| Crystal | Symmetry | System | Method | Shortest Pd–Sb bond length, q = 0 [Å] | Palladium displacement from the lattice site in the 0 charge state [Å] | Shortest Pd–Sb bond length, q = -1 [Å] | Palladium displacement from the lattice site in the -1 charge state [Å] | Shortest Pd–Sb bond length, q = -2 [Å] | Palladium displacement from the lattice site in the -2 charge state [Å] |
|---|---|---|---|---|---|---|---|---|---|
| ordered Ga₀.₅Al₀.₅Sb | No. 115 | Pd substitutional on Ga (Pd_Ga), an ordered alloy | HSE | 2.59 | 0.11 | 2.58 | 0.03 | 2.59 | 0.04 |